DFT results

Na2TiO3, slab model of the (001) surface, about 8 Å thick, with lithium in place of the outermost sodium
functional: MGGAC
calculated energy gap: 4.20 eV